MS2 run on Ba2RuTaO6 in P4/mmm (remark: doubtful: it includes the strain energy of another functional's geometry) finished: energy of formation = -2.65 eV per atom
r2SCAN run on GaB3P4 in Cm finished: energy of formation = -0.32 eV per atom